When K8Pd3H8 (C2/m) is calculated with r2SCAN meta-GGA, the mean atoms-in-molecules (AIM) basin volume for K is 24.1 Å³, the mean atoms-in-molecules (AIM) basin volume for Pd is 37.0 Å³ and the mean atoms-in-molecules (AIM) basin volume for H is 13.8 Å³.
We ran r2SCAN meta-GGA on Sr2Ir4ZnSn3 (P-4m2) and found that its dNN(Ir–Sn) is 2.62 Å, its dNN(Ir–Zn) is 2.62 Å and its dNN(Sr–Ir) is 3.39 Å.